Simulation summary

[HSE06] AgCuY2O4 [P-6m2], superlattice, 1/1 stacking: cell volume per atom = 16 A^3/atom